At the harmonic transition-state theory on RPBE//rev-vdW-DF2 level, MoOF4* → MoF4* + O* on Mo(110) precovered with 7.1 CH3/nm² (surface cell area 1.12 nm²) (remark: the layer rearranges into a higher form than its reference, and a lower one may exist; any barrier to entering the layer is left out; may be too fast, as any rise to the separated fragments isn't counted) shows a log10 of the reaction probability per collision from the gas (300 °C, if the layer doesn't block it) of -14.3.

According to harmonic transition-state theory on rev-vdW-DF2, the reaction Ru(PhEt)(chd)* → Ru(cyclo[CH2CHCHCHCHCH])(PhEt)* + H* on Ru(10-15) precovered with 11.8 H per nm² (1.69 nm² cell, PhEt: ethylbenzene, chd: 1,3-cyclohexadiene) (remark: this method missed its lab check on clean surfaces' barriers; the barrier may be too low, as DFT didn't follow the whole path; any barrier to entering the layer is left out; may be too fast, as any rise to the separated fragments isn't counted) has a log10 of the reaction probability per collision from the gas (300 °C, if the layer doesn't block it) of 0.0.

At the harmonic transition-state theory on rev-vdW-DF2 level, (CH3)3CNH2* → CH3C(CH2)(CH3)NH2* + H* on Ir(111) precovered with 2.9 CH2CHCH2/nm² (surface cell area 1.03 nm²) (remark: this method missed its lab check on clean surfaces' barriers; any barrier to entering the layer is left out; may be too fast, as any rise to the separated fragments isn't counted) shows a log10 of the reaction probability per collision from the gas (300 °C, if the layer doesn't block it) of -1.4.

At the harmonic transition-state theory on r²SCAN+rVV10//rev-vdW-DF2 level, the reaction AlI3* → AlI2* + I* on Al-terminated θ-CuAl2(001) precovered with 2.2 dmap per nm² (1.83 nm² cell, dmap: 1-dimethylamino-2-propoxide) (remark: the same calculation in rev-vdW-DF2 missed its lab check on clean surfaces' barriers; the surface itself rearranges; any barrier to entering the layer is left out; may be too fast, as any rise to the separated fragments isn't counted) shows a log10 of the reaction probability per collision from the gas (300 °C, if the layer doesn't block it) of 0.0.

According to harmonic transition-state theory on RPBE//rev-vdW-DF2, the reaction Co(iPr-dad)2* → Co(CH3CH(CH3)NCHCNCH(CH3)CH3)(iPr-dad)* + H* on Co/Si-terminated CoSi(100) precovered with 14.1 Si per nm² (1.56 nm² cell, iPr-dad: 1,4-diisopropyl-1,4-diazabutadiene) (remark: the surface itself rearranges; may be too fast, as any rise to the separated fragments isn't counted) has a log10 of the reaction probability per collision from the gas (300 °C) of -18.4.

According to harmonic transition-state theory on optB88-vdW//rev-vdW-DF2, the reaction Rh(C2H4)2(acac)* → Rh(CH3C(O)CHC(CH2)O)(C2H4)2* + H* on Rh(111) precovered with 11.4 Al per nm² (1.57 nm² cell, acac: acetylacetonate) (remark: the same calculation in rev-vdW-DF2 missed its lab check on clean surfaces' barriers; the layer has a lower arrangement that the search missed; the barrier may be far too high, as the path may not begin at the reactant's lowest pose; the surface itself rearranges; the search may have missed a lower arrangement of the layer; may be too fast, as any rise to the separated fragments isn't counted) has a log10 of the reaction probability per collision from the gas (300 °C) of 0.0.